Simulation summary

Within r2SCAN meta-GGA, FeNi7 (P-6m2) is found to have a formation enthalpy of 0.0 eV/atom.
tetragonal Sc₄CoCu₃ (P4/mmm) was studied in DFT (PBEsol), where its formation enthalpy equals -0.3 eV/atom.
Within r²SCAN+rVV10, monoclinic Co₂PdNi₆ (C2/m) (remark: doubtful: it includes the strain energy of another functional's geometry) is found to have a formation enthalpy of 0.0 eV/atom.
Within TM, tetragonal BaAuCdGe₂ (I4̄m2) is found to have a formation enthalpy of -0.5 eV/atom.
Within rMS-RPBEl, rhombohedral SiGe (R3m) is found to have a formation enthalpy of 0.0 eV/atom.
Within DFT-LDA, tetragonal YIr₂GeP (I4mm) (remark: doubtful: it includes the strain energy of another functional's geometry) is found to have a formation enthalpy of -0.9 eV/atom.
monoclinic ZrTi₆C₂N₅ (Cm) was studied in r2SCAN meta-GGA, where its formation enthalpy equals -1.7 eV/atom.
Within TPSS, hexagonal Ru₉Ni (P6̄m2) (remark: doubtful: it includes the strain energy of another functional's geometry) is found to have a formation enthalpy of 0.0 eV/atom.
Within MACE-MPA-0 (machine-learned potential), Fe6SnGe (P4/mmm) is found to have a formation enthalpy of 0.0 eV/atom.
orthorhombic Pd₃Au₂AgPb₂ (Amm2) was studied in MS-B86bl (remark: doubtful: it includes the strain energy of another functional's geometry), where its formation enthalpy equals -0.1 eV/atom.
Within PET-OMAD-S (machine-learned potential), tetragonal Nb₆MoRu (I4/mmm) is found to have a formation enthalpy of -0.1 eV/atom.
tetragonal Sb₂AlP₂As (I4/mmm) was studied in BEEF-vdW, where its formation enthalpy equals 0.1 eV/atom.
Within PET-OMat-S (machine-learned potential), monoclinic Sr₂YScAg₄Zn₄ (C2/m) is found to have a formation enthalpy of -0.3 eV/atom.
rhombohedral Mn₂Pt₃Ni₂ (R3m) was studied in MACE-MPA-0 (machine-learned potential), where its formation enthalpy equals -0.1 eV/atom.
Within r²SCAN-L, tetragonal HfTa₂Si₂ (P4/mbm) is found to have a formation enthalpy of -0.6 eV/atom.
Ru2GeSi (P21) was studied in r2SCAN meta-GGA, where its formation enthalpy equals -0.4 eV/atom.